Calculated properties

Q: What does DFT (PBEsol) give for ZrTiAg [P4/mmm]?
A: The E_f is -0.08 eV per atom.

Q: What does r2SCAN meta-GGA give for MgGa2PbN4 [Pmm2] (lattice parameters set to MgGa2SnN4 values)?
A: The mean nearest-neighbor separation is 1.968 Å and the average Pb-site bond length (4 nearest neighbors) is 2.154 Å.

Task: estimate the MACE-MPA-0 (machine-learned potential) result for ordered Ba3Al0.5Ga0.5O5 [I-42m].
Answer: K_0 65 GPa

Task: estimate the HSE06 hybrid DFT result for Mo3Rh2Co [P-6m2] (remark: doubtful: the run may have ended in a false, metastable or unconverged electronic or spin state).
Answer: highest spin moment of any atom 2.128 μB